Simulation summary

[r²SCAN on r²SCAN+rVV10 geometries] β-Si3N4(0001) termination carrying 6.0 NH2 + 6.0 NH per nm², surface N atom (bonded to 2 H and Si, and to Hf of the adsorbate; donating an H bond to N; level with the adsorbate-free surface's top heavy atom) beside intact adsorbed Hf(OMe)4, coverage 0.67 per nm²: Bader charge of N (ground state) = -1.66 e, Bader charge of N (with the core hole, counting its charge) = -1.47 e